First-principles data

[rev-vdW-DF2] an adatom of S on free-standing monolayer 2H-MoTe2: thermodynamically stable charge state with the Fermi level at mid-gap = 0.00 e
[r2SCAN+rVV10] cross-layer F_SV_S complex in suspended monolayer 2H-MoS2: thermodynamically stable charge state with the Fermi level at mid-gap = 0.00 e
[r2SCAN+rVV10] substrate-free 1L-InSe with one adsorbed Se atom: thermodynamically stable charge state with the Fermi level at mid-gap = 0.00 e
[r2SCAN+rVV10] Hf on W's site in free-standing monolayer 2H-WSe2: thermodynamically stable charge state with the Fermi level at mid-gap = -1 e
[dielectric-dependent range-separated hybrid r2SCAN] Nb on W's site in free-standing monolayer WS2 (2H) under 4% biaxial tension (remark: a charge is only barely stable): thermodynamically stable charge state with the Fermi level at mid-gap = -1 e, q_max (stable charge states) = 1 e, minimum stable defect charge q_min = -1 e
[HSE06 hybrid DFT] V on Mo (substitutional) in a freestanding 2H-MoSe2 monolayer: thermodynamically stable charge state with the Fermi level at mid-gap = -1 e, q_max (stable charge states) = 0.00 e, minimum stable defect charge q_min = -1 e
[r2SCAN+rVV10] in-plane V_S–V_S complex in freestanding single-layer GaS: thermodynamically stable charge state with the Fermi level at mid-gap = 0.00 e
[rev-vdW-DF2] Pd-for-N substitution in a suspended h-BN monolayer: thermodynamically stable charge state with the Fermi level at mid-gap = 0.00 e